Simulation summary

Compound & Space group & Method & Remark & Result \\
\hline
RbCaBrCl2 & P4mm & r2SCAN+rVV10 & - & energy above hull 28 meV/atom; cohesive energy 3.91 eV/atom; density 2.84 g/cm³ \\
TaPd4Au3 & C2/m & DFT-r2SCAN & - & mean Bader basin volume (Ta) 12.9 Å³; mean Bader basin volume (Pd) 15.5 Å³; mean Bader basin volume (Au) 17.7 Å³ \\
PmBiO2Br2 & P4mm & r2SCAN+rVV10 shifted to the HSE06 gap & 4f levels left out & onset of direct absorption at 1 per μm 3.69 eV; calculated onset above band gap 0.51 eV; onset of direct absorption at 10 per μm 4.65 eV; direct absorption at 589 nm 0.00 per μm; efficiency of an ideal solar cell 0.5 μm thick by direct absorption 0.6 % \\
Cs2RbAg3Sb2 & R-3m & DFT-r2SCAN & - & r2SCAN gap without the coupling 1.56 eV \\
TlCuSbTe3 & P21/m & r2SCAN+rVV10 & - & electrons per atom (filled shells, Tl 6s) 1.9; band centre from the Fermi level (filled shells, Tl 6s) -5.00 eV; electrons per atom (filled shells, Tl 6p) 1.2; electrons per atom (filled shells, Cu 3d) 9.8; band centre from the Fermi level (filled shells, Cu 3d) -2.48 eV; electrons per atom (filled shells, Sb 5s) 1.9 \\
Rb2SrCl4 & Pbam & r2SCAN+rVV10 & - & quadrupole coupling size (Sr) 32.9 MHz; highest NQR line (Sr) 5.28 MHz \\
Fe12GaSi3 & R-3m & DFT-r2SCAN & - & electrons per atom (filled shells, Fe 3d) 6.9; band centre from the Fermi level (filled shells, Fe 3d) -2.51 eV; electrons per atom (filled shells, Ga 4s) 1.3; band centre from the Fermi level (filled shells, Ga 4s) -7.95 eV; electrons per atom (filled shells, Ga 4p) 2.8; band centre from the Fermi level (filled shells, Ga 4p) -4.01 eV \\
Ca6Cu2Sn7 & C2/m & DFT-r2SCAN & - & colour CIELAB (L*) 75; colour CIELAB (a*) -1; colour CIELAB (b*) -2; colour CIELAB (C*) 2 \\
BaVSeS2 & Amm2 & r2SCAN+SOC & - & magnetic anisotropy constant 0.098 MJ/m³; magnetic anisotropy energy 0.072 meV per magnetic atom; spin magnetisation 0.10 T \\
CaAgO2 & Cmmm & DFT-r2SCAN & - & interband ε2 (3 eV) 1.3; interband ε2 (5 eV) 2.1 \\
Tl2CuMnS4 & Fddd & DFT-r2SCAN & - & electrons per atom (filled shells, Tl 6s) 1.9; band centre from the valence band top (filled shells, Tl 6s) -4.65 eV; electrons per atom (filled shells, Tl 6p) 0.9; electrons per atom (filled shells, Cu 3d) 9.6; band centre from the valence band top (filled shells, Cu 3d) -2.57 eV; electrons per atom (filled shells, Mn 3d) 5.5 \\
Tl2Ag2TiSe4 & C222 & r2SCAN+rVV10 & - & electrons per atom (filled shells, Tl 6s) 1.9; band centre from the valence band top (filled shells, Tl 6s) -4.89 eV; electrons per atom (filled shells, Tl 6p) 0.9; electrons per atom (filled shells, Ag 4d) 9.7; band centre from the valence band top (filled shells, Ag 4d) -3.94 eV; electrons per atom (filled shells, Ti 3d) 2.8 \\
TiTaMoO6 & P-31c & r2SCAN+U & - & bulk modulus 196 GPa \\
TlScP2S6 & Fdd2 & r2SCAN+rVV10 & - & gap slope with pressure -141 meV/GPa; calculated gap slope with log volume 1.91 eV; calculated least direct gap slope with log volume 2.04 eV; hydrostatic bulk modulus 13.5 GPa \\
C14H12ClN3OS & P-1 & r2SCAN+rVV10 & - & energy above hull 232 meV/atom; cohesive energy 5.03 eV/atom; density 1.58 g/cm³ \\
Fr2NaMoF6 & Fm-3m & DFT-HSE06 & - & calculated least direct gap 4.64 eV \\
Pd5Au2In & I4/mmm & DFT-r2SCAN & - & states at the Fermi level 0.51 per eV per atom \\
Ni3CrS4 & P-43m & DFT-r2SCAN & - & log moment slope with log volume 6.09; hydrostatic bulk modulus 58.7 GPa \\
W3MoSe2S6 & P-6m2 & DFT-HSE06 & - & calculated least direct gap 1.06 eV; calculated band gap with spin-orbit coupling 0.77 eV; calculated least direct gap with spin-orbit coupling 0.77 eV \\
TlCu2AsCl6 & R-3 & r2SCAN+rVV10 & - & distance to the next valence band 0.00 eV \\
LiVO(PO4)·2H2O & Cmce & r2SCAN+U & - & mean Bader basin volume (Li) 3.0 Å³; mean Bader basin volume (V) 7.6 Å³; mean Bader basin volume (H) 2.0 Å³; mean Bader basin volume (P) 2.7 Å³; mean Bader basin volume (O) 15.2 Å³ \\
Ca6Au2N & P21/c & DFT-r2SCAN & - & mean Bader basin volume (Ca) 17.7 Å³; mean Bader basin volume (Au) 59.7 Å³; mean Bader basin volume (N) 20.8 Å³ \\
Zr3Ni2 & P4/mbm & DFT-r2SCAN & - & volume 18 Å³/atom \\
YCuSnTe2Se & Cmcm & r2SCAN+rVV10 & - & electron density of states mass 1.1 m_e; effective density of conduction states at 300 K 3e+19 per cm³; distance to the next conduction band 0.18 eV; hole mass 0.74 m_e; hole density of states mass 0.68 m_e; effective density of valence states at 300 K 1.4e+19 per cm³ \\
Cs5SbS4Br2 & Amm2 & r2SCAN+SOC & - & valence spin splitting 1 meV; conduction spin splitting 1 meV \\
Sc3Ni2Ga9 & Immm & DFT-r2SCAN & - & absorption of a small sphere in water (400 to 700 nm) 11 μm²/μm³; absorption of a small sphere in water (700 to 1350 nm) 4.1 μm²/μm³ \\
MgMn2Pd3 & P2/m & DFT-r2SCAN & - & electrons per atom (filled shells, Mn 3d) 5.4; band centre from the Fermi level (filled shells, Mn 3d) -3.83 eV; electrons per atom (filled shells, Pd 4d) 9.5; band centre from the Fermi level (filled shells, Pd 4d) -3.69 eV \\
Ce2NiF10·8H2O & P21/c & r2SCAN+U+rVV10 & - & energy of formation -2.0 eV/atom \\
Ag5PSe6 & C2/m & DFT-r2SCAN & - & energy of formation -0.1 eV/atom \\
Rh2Ti4S9 & P-3c1 & DFT-r2SCAN & - & volume 17 Å³/atom \\
LaMg4Ge2 & P42/mnm & DFT-r2SCAN & - & reflectance (450 nm) 54 %; reflectance (550 nm) 57 %; reflectance (633 nm) 56 %; reflectance (650 nm) 57 % \\
K3SeBrF6 & P4/mbm & DFT-r2SCAN & - & hole mass (in the ab plane) 29 m_e; hole mass (along c) 6.5 m_e \\